| Formula | Space group | System | Theory | Remark | Result | experiment |
|---|---|---|---|---|---|---|
| Eu2ZrNb2O10 | I41/a | - | r²SCAN | the magnetic order is undecided | largest atomic moment 5.95 μB; magnetisation 0.75 T | - |
| BaMnSbAs | Imm2 | - | r2SCAN+rVV10 | - | calculated least direct gap 0.29 eV | - |
| YAgB$_{4}$S$_{8}$ | C2 | - | HSE | - | calculated band gap 2.90 eV | - |
| titanium arsenide (TiAs) | P6$_{3}$/mmc | - | r²SCAN | - | bulk modulus 127 GPa | - |
| Ba$_{3}$NbSb$_{5}$ | P6$_{3}$/mcm | - | r²SCAN | - | formation energy -0.85 eV per atom | - |
| LiErRh2 | Fm-3m | compare: mixture | GGA-PBEsol | 4f levels left out | volume in PBEsol 15.39 Å³ per atom; formation energy in PBEsol -0.491 eV per atom | - |
| delafossite CuTaN2 | R-3m | - | r2SCAN+rVV10 | - | formation energy -0.74 eV per atom | - |
| LiNbN$_{2}$ | P6$_{3}$/mmc | - | HSE | - | calculated band gap 1.44 eV | - |
| rutile NiF2 | P42/mnm | - | r2SCAN+U | - | density 4.81 g/cm³ | density = 4.7 g/cm³ (298 K) |
| RbGd2F7 | R-3m | - | GGA-PBE | - | volume 17.3 Å³ per atom | - |
| Fe$_{2}$Co$_{2}$RhIr$_{3}$ | P$\bar{6}$m2 | - | r²SCAN | - | volume 13.0 Å³ per atom | - |
| GaAlTe$_{3}$ | Cm | - | rev-vdW-DF2 | - | volume 31.8 Å³ per atom | - |
| CsCl-type ruthenium monosilicide | - | - | GGA-PBE | - | formation energy -0.63 eV per atom | RuSi (phase not stated): formation enthalpy = -84.5 kJ/mol (298 K) |
| HgAu2SnTe4 | Pc | - | HSE | - | calculated least direct gap 1.56 eV | - |
| YbPtIn$_{2}$ | Cmcm | - | r²SCAN | - | volume 22.3 Å³ per atom | - |
| La2Cu2I | P63/mmc | - | GGA-PBE | - | formation energy -0.61 eV per atom | - |
| K2Ba2W3O12 | P1 | - | GGA-PBEsol | - | density 4.71 g/cm³ | - |
| Rb$_{2}$PH$_{2}$ | Cm | - | r²SCAN | - | density 2.53 g/cm³; cohesive energy 2.26 eV/atom | - |
| ZnMn3O4 | P-43m | - | r2SCAN+U | - | calculated band gap 0.94 eV | - |
| Li$_{2}$Pt$_{3}$O$_{7}$ | C2/m | - | r²SCAN | - | net magnetic moment 0.00 μB per atom | - |
| CuCdPS$_{4}$ | P$\bar{4}$2c | - | r²SCAN | - | density 3.62 g/cm³; energy above competing phases 14 meV/atom; cohesive energy 3.35 eV/atom | - |
| FeVMoO$_{7}$ | P$\bar{1}$ | - | r2SCAN+U | - | volume 23.7 Å³ per atom | - |
| Au$_{3}$Cd$_{3}$Sn$_{7}$ | P3m1 | - | r²SCAN | - | formation energy -0.09 eV per atom | - |
| LiBaAs | P6$_{3}$/mmc | - | an optimally tuned hybrid (PBE-based) | - | tuned share of exact exchange at short range 29.5 %; spread of the Wannier function that it's tuned on 4.13 Å² | - |